First-principles data

isolated Mo adatom on Ti(0001) under 3% biaxial compressive strain | GGA-PBEsol (remark: not checked against measurements; a lower route may have been missed; probably depends on the cell's size; the program warned about an electronic state; functionals disagree on its spin; the clean slab's structure differs between functionals) | ΔE$_{hop}$, easy direction 0.276 eV
adsorbed Cu monomer on a pseudomorphic Ag double layer on Pt(111) | GGA-PBEsol (remark: not checked against measurements; the added element's arrangement is assumed) | ΔE$_{hop}$, easy direction 0.064 eV